Task: estimate the DFT-PBEsol result for a single B atom adsorbed on Cu(110) (remark: not checked against measurements; the adatom is metastable, as it's lower once it enters or rearranges the surface).
Answer: adsorption energy from the free atom (negative if bound) -5.691 eV

Task: estimate the RPBE result for an adsorbed Ni monomer on Pt(111) stretched biaxially by 1.5% (remark: the same calculation in r2SCAN+rVV10 missed its lab check on metal adatoms; the program warned about an electronic state).
Answer: adsorption energy from the free atom (negative if bound) -3.452 eV

Task: estimate the DFT-PBEsol result for a single In atom adsorbed on Ta(100) (remark: the same calculation in r2SCAN+rVV10 missed its lab check on metal adatoms).
Answer: adsorption energy from the free atom (negative if bound) -3.452 eV

Q: What does r2SCAN+rVV10 give for a single Fe atom adsorbed on Rh(100) (remark: this method missed its lab check on metal adatoms; the program warned about an electronic state)?
A: The adsorption energy from the free atom (negative if bound) is -4.922 eV.

Q: What does r2SCAN+rVV10 give for a single Ga adatom on Si(111), with one Cl on each top Si atom (remark: this method missed its lab check on metal adatoms; may depend on the cell and k-mesh)?
A: The adsorption energy from the free atom (negative if bound) is -1.504 eV.

Task: estimate the HSE06+D3(BJ)//r2SCAN+rVV10 result for an isolated Ir atom adsorbed on the basal plane of single-layer 1T-PtSe2 (remark: the same calculation in r2SCAN+rVV10 missed its lab check on metal adatoms; the adatom is metastable, as it's lower once it enters or rearranges the surface).
Answer: adsorption energy from the free atom (negative if bound) -3.443 eV

Q: What does DFT-PBEsol give for a single Cl atom adsorbed on Al(100) (remark: not checked against measurements)?
A: The adsorption energy from the free atom (negative if bound) is -3.679 eV.

Q: What does r2SCAN+rVV10 give for an isolated W atom adsorbed on Ru(0001) covered by two pseudomorphic Re overlayers (remark: this method missed its lab check on metal adatoms; the added element's arrangement is assumed)?
A: The adsorption energy from the free atom (negative if bound) is -6.257 eV.

Q: What does rev-vdW-DF2 give for the Ru monomer on monolayer MoSe2 (remark: the same calculation in r2SCAN+rVV10 missed its lab check on metal adatoms)?
A: The adsorption energy from the free atom (negative if bound) is -2.800 eV.

Q: What does rev-vdW-DF2 give for a single Pt adatom on bare ZrN(100) (remark: the same calculation in r2SCAN+rVV10 missed its lab check on metal adatoms; the program warned about an electronic state)?
A: The adsorption energy from the free atom (negative if bound) is -5.077 eV.

Task: estimate the r2SCAN+rVV10 result for a single Os atom adsorbed on Ag(111) (remark: this method missed its lab check on metal adatoms).
Answer: adsorption energy from the free atom (negative if bound) -2.938 eV